Simulation summary

crystal & symmetry & functional & bulk modulus [GPa] \\
\hline
Sr₂PtPd & Fm3̄m & DFT-PBEsol & 58 \\